First-principles data

Ca3ScAl8 (space group P3m1); r²SCAN; imaginary part of the interband dielectric function at 3 eV 16; imaginary part of the interband dielectric function at 5 eV 5.8
tetragonal SrCu2Si2 (space group I4/mmm); r²SCAN; imaginary part of the interband dielectric function at 0.5 eV 25; imaginary part of the interband dielectric function at 0.75 eV 20; imaginary part of the interband dielectric function at 1 eV 12; imaginary part of the interband dielectric function at 1.25 eV 9.7; imaginary part of the interband dielectric function at 1.5 eV 8.4; imaginary part of the interband dielectric function at 2 eV 7.9
ScZr2NiCu2Ga3 (space group Amm2); r²SCAN; imaginary part of the interband dielectric function at 0.5 eV 63; imaginary part of the interband dielectric function at 0.75 eV 36; imaginary part of the interband dielectric function at 1 eV 26; imaginary part of the interband dielectric function at 1.25 eV 27; imaginary part of the interband dielectric function at 1.5 eV 27; imaginary part of the interband dielectric function at 2 eV 20
rhombohedral Ca2Pd15Ag2 (space group R-3m); r²SCAN; imaginary part of the interband dielectric function at 0.5 eV 86; imaginary part of the interband dielectric function at 0.75 eV 59; imaginary part of the interband dielectric function at 1 eV 45; imaginary part of the interband dielectric function at 1.25 eV 31; imaginary part of the interband dielectric function at 1.5 eV 23; imaginary part of the interband dielectric function at 2 eV 16
tetragonal TaNi2Ru (space group P4/mmm); r²SCAN; imaginary part of the interband dielectric function at 3 eV 23; imaginary part of the interband dielectric function at 5 eV 11
monoclinic IrIBr6 (space group C2/m); r2SCAN+rVV10; imaginary part of the interband dielectric function at 3 eV 4.1; imaginary part of the interband dielectric function at 5 eV 2.5
rhombohedral Ca2Rh3Ga (space group R-3m); r²SCAN; imaginary part of the interband dielectric function at 3 eV 8.5; imaginary part of the interband dielectric function at 5 eV 7.2
Hf2MnRu (space group P4/mmm); r²SCAN; imaginary part of the interband dielectric function at 3 eV 15; imaginary part of the interband dielectric function at 5 eV 11
monoclinic Ni3ZnB2 (space group C2/m); r²SCAN; imaginary part of the interband dielectric function at 0.5 eV 69; imaginary part of the interband dielectric function at 0.75 eV 47; imaginary part of the interband dielectric function at 1 eV 27; imaginary part of the interband dielectric function at 1.25 eV 20; imaginary part of the interband dielectric function at 1.5 eV 19; imaginary part of the interband dielectric function at 2 eV 20
monoclinic SrMg3Cu (space group P21/m); r²SCAN; imaginary part of the interband dielectric function at 3 eV 5.1; imaginary part of the interband dielectric function at 5 eV 1.7
rhombohedral AgZn8Ga6 (space group R-3); r²SCAN; imaginary part of the interband dielectric function at 0.5 eV 234; imaginary part of the interband dielectric function at 0.75 eV 155; imaginary part of the interband dielectric function at 1 eV 101; imaginary part of the interband dielectric function at 1.25 eV 77; imaginary part of the interband dielectric function at 1.5 eV 52; imaginary part of the interband dielectric function at 2 eV 27
orthorhombic Rh6AuGa5 (space group Cmmm); r²SCAN; imaginary part of the interband dielectric function at 3 eV 14; imaginary part of the interband dielectric function at 5 eV 5.4